Computed values

F6In2Zr in C2/m | r2SCAN meta-GGA | computed band gap E_g 2.94 eV
AsC2SnTa4 in P-6m2 | DFT (PBEsol) | computed band gap E_g 0.00 eV
YAgSe2 in P-3m1, (11-20) surface, 8.0 Å film | HISS | computed band gap E_g 2.81 eV
TaNiGe in Pnma, (001) surface, 10.7 Å film | HSE06 hybrid DFT | computed band gap E_g 0.00 eV
CaAg2GaS4 in I-42m, (100) surface, 6.8 Å film | HISS | computed band gap E_g 0.00 eV
TiTa2NbMo4 in R-3m | DFT-LDA | computed band gap E_g 0.00 eV
BaP2Pt2Y in P-3m1, (11-20)-oriented surface, thickness t = 6.2 Å | HSE06 hybrid DFT | computed band gap E_g 0.00 eV
Co2NiPtB4 in Cm | HSE06 hybrid DFT | computed band gap E_g 0.00 eV
La2MgY in C2/m, (100)-oriented surface, thickness t = 13.1 Å | HISS | computed band gap E_g 0.00 eV
AsIn5PSb3 in Imm2, (010)-oriented surface, thickness t = 6.7 Å | HSE06 hybrid DFT | computed band gap E_g 0.62 eV
CsRb3Sr4Sb4 in I4mm | HSE06 hybrid DFT | computed band gap E_g 1.74 eV
Sr2OPo in P4/nmm | HISS | computed band gap E_g 2.95 eV
BaO5SrY2 in Cm | DFT-LDA | computed band gap E_g 3.12 eV
Co2Fe3MnSiSn in P-4m2 | HSE06 hybrid DFT (remark: doubtful: the cell isn't fully relaxed) | computed band gap E_g 0.00 eV
Pd2CuSn4 in R-3m, (10-11) surface, 11.0 Å film | WC | computed band gap E_g 0.00 eV
CaSr2 in I4/mmm, (110)-oriented surface, thickness t = 8.7 Å | r²SCAN+D4 | computed band gap E_g 0.00 eV
ordered Ge0.5Si0.5O2 in Pmmm | evGW0@r²SCAN | computed band gap E_g 6.47 eV
KSSe3SiY in P2_1 | GW (G0W0 from r²SCAN) | computed band gap E_g 4.00 eV
Cu2GaNiSc4 in R-3m, (11-20)-oriented surface, thickness t = 4.5 Å | r2SCAN meta-GGA | computed band gap E_g 0.00 eV
AsAu6Cs2Rb4Sb3 in Pm | r²SCAN0 | computed band gap E_g 2.30 eV
Fe2Sb3 in R-3c | HISS | computed band gap E_g 0.00 eV
LiS2Y in I4_1/amd, (110)-oriented surface, thickness t = 9.5 Å | WC | computed band gap E_g 1.57 eV
HfNbPd, (100) film, about 8 Å thick (on the ordered crystal's own axes), with Ni for the outermost Pd | HSE06 hybrid DFT | computed band gap E_g 0.00 eV
ErRu2Si2 in I4/mmm | r2SCAN meta-GGA | computed band gap E_g 0.00 eV
ordered Ta0.2Nb0.8Mn in P4/mmm | HSE06 hybrid DFT | computed band gap E_g 0.00 eV
MgRhZr in P4/nmm, (100)-oriented surface, thickness t = 13.0 Å | HSE12s | computed band gap E_g 0.00 eV
MoP4Ta2W in P-6m2, (11-20)-oriented surface, thickness t = 6.5 Å | HSE06 hybrid DFT | computed band gap E_g 0.00 eV
MgYAu4Zn2 in R-3m, (11-20) surface, 6.7 Å film | BEEF-vdW | computed band gap E_g 0.00 eV
Co3Ni in Pm-3m, (111)-oriented surface, thickness t = 8.0 Å | rev-vdW-DF2 | computed band gap E_g 0.00 eV
CdBiS2Cl in C2/m, (010) surface, 7.9 Å film | DFT (PBEsol) | computed band gap E_g 1.95 eV
CoFe4 in P-3m1 | r2SCAN meta-GGA | computed band gap E_g 0.00 eV
Al5GaTe6 in Cm | r²SCAN+D3(BJ) | computed band gap E_g 1.22 eV